MACE-MPA-0 (machine-learned potential) run on orthorhombic Mn4Fe3Al [Immm, No. 71] finished: modulus of rigidity (Hill average) = 68.41 GPa, modulus of elasticity (Hill average) = 176.8 GPa, Poisson's ratio from the Hill-averaged bulk and shear moduli = 0.293, speed of sound (longitudinal, polycrystalline) = 5.556 km/s, transverse elastic wave velocity in the polycrystal = 3.008 km/s, θD from elastic constants = 444.4 K
PBEsol run on trigonal Ba3CaSn2O9 [P-3m1, No. 164], -3% equibiaxial strain in (10-10) finished: near-Fermi-level density of states (DOS, window half-width ≈ 0.4 eV) = 0.796 states/eV per atom, energy relative to the unstrained structure = 15.82 meV per atom, mean in-plane stress (negative in compression) = -5.501 GPa
r2SCAN run on rhombohedral Ge7Si6C3 [R3m, No. 160], P = 6 GPa finished: a-axis length = 3.566 Å, unit-cell edge length c = 71.93 Å, crystal density = 4.483 g cm⁻³, average nearest-neighbor distance = 2.143 Å, minimum first-shell distance around C = 1.962 Å, longest C bond length in the first coordination shell = 2.139 Å
BEEF-vdW run on trigonal Hg2BeTe3 [P-3m1, No. 164] finished: V/N = 26.7 A^3/atom
PBEsol run on hexagonal Ta5BSn3 [P63/mcm, No. 193] finished: V/N = 17.1 A^3/atom
r2SCAN run on rhombohedral Pb2Cd2SSe3 [R3m, No. 160] finished: formation energy = -0.60 eV per atom
LDA run on tetragonal CoZn6Pd [P4/mmm, No. 123], P = 5 GPa finished: near-Fermi-level density of states (DOS, window half-width ≈ 0.2 eV) = 0.491 states/eV per atom
HSE06 run on monoclinic fergusonite LuNbO4, (001) in-plane biaxial strain of +4.5%, no out-of-plane cell relaxation finished: absorption edge at α = 10 μm⁻¹ = 5.802 eV, optical reflectance for 589 nm light = 12.94 %, index of refraction n for 589 nm light = 2.124, k (589 nm) = 0.000, index of refraction n for 193 nm light = 3.077, k (193 nm) = 0.822
PET-OMat-S (machine-learned potential) run on rhombohedral In2MoWN6 [R3, No. 146] finished: lowest zone-center optical phonon frequency (negative if imaginary) = 122.1 1/cm
SevenNet-l3i5 (machine-learned potential) run on trigonal Ni3Ag6Sn2Bi [P3m1, No. 156] finished: formation energy = 0.06 eV per atom
PBEsol run on LaTlS2 [R-3m] finished: C13 = 32.49 GPa, C33 = 63.55 GPa, C44 = 25.56 GPa, Poisson's ratio from the Hill-averaged bulk and shear moduli = 0.286, speed of sound (longitudinal, polycrystalline) = 3.555 km/s, transverse elastic wave velocity in the polycrystal = 1.946 km/s
PBEsol run on Ru3Ir3Co [Cm], spins 120° spiral finished: near-Fermi-level density of states (DOS, window half-width ≈ 0.4 eV) = 1.145 states/eV per atom, maximum atom-resolved spin moment = 0.822 μB, E − E(parallel-spin start) = 99.41 meV per Co atom
r2SCAN run on Sn5C4O [Immm] finished: near-Fermi-level density of states (DOS, window half-width ≈ 0.2 eV) = 0.135 states/eV per atom
PBEsol run on orthorhombic Fe13Ga3 [Amm2, No. 38], P = 10 GPa finished: V/N = 10.8 A^3/atom
PET-OMat-S (machine-learned potential) run on rhombohedral Mg2Y2Pt3 [R-3m, No. 166] finished: C44 = 25.27 GPa, Poisson's ratio from the Hill-averaged bulk and shear moduli = 0.368, speed of sound (longitudinal, polycrystalline) = 3.615 km/s, transverse elastic wave velocity in the polycrystal = 1.651 km/s, θD from elastic constants = 200.4 K
HSEsol run on trigonal Nb3CrAl2C2 [P3m1, No. 156] finished: near-Fermi-level density of states (DOS, window half-width ≈ 0.2 eV) = 0.300 states/eV per atom
r2SCAN run on monoclinic Mg2PbZnTe4 [Pm, No. 6], +1% [100] uniaxial strain finished: longest Mg bond length in the first coordination shell = 2.953 Å, ⟨ε⊥⟩ = -0.211 %
PBEsol+DMFT run on MnRe2O8 [P-3m1], +0.5% biaxial strain in the (0001) plane (remark: not the ground state) finished: highest long-lived on-site d-electron moment in the paramagnetic (PM) phase = 4.753 μB, highest instantaneous on-site magnetic moment of the d electrons = 4.780 μB
revTPSS run on orthorhombic Rb2AgAuCl5F [Fmm2, No. 42] (remark: doubtful: it includes the strain energy of another functional's geometry) finished: formation energy = -1.15 eV per atom
PBEsol run on hexagonal CrW3C2N2 [P-6m2, No. 187] finished: optical reflectance for 589 nm light = 55.48 %, index of refraction n for 589 nm light = 3.436, index of refraction n for 193 nm light = 2.071
HSE06 run on monoclinic Ga4AlBAs4Sb2 [Cm, No. 8] finished: me* = 0.09 m₀
PET-OMat-S (machine-learned potential) run on SrMg2Hg2 [I4/mmm] finished: formation energy = -0.38 eV per atom
r2SCAN run on cubic Co3Si [Pm-3m, No. 221], spin-restricted finished: V/N = 10.1 A^3/atom
r2SCAN run on ferberite (FeWO4), +0.75% equibiaxial strain in (001) finished: optical reflectance for 589 nm light = 14.71 %, index of refraction n for 589 nm light = 2.230, k (589 nm) = 0.161, index of refraction n for 193 nm light = 1.775, k (193 nm) = 1.155 [expt.: unstrained FeWO4 (ferberite, P2/c): refractive index = 2.305 (single listed value for biaxial crystal)]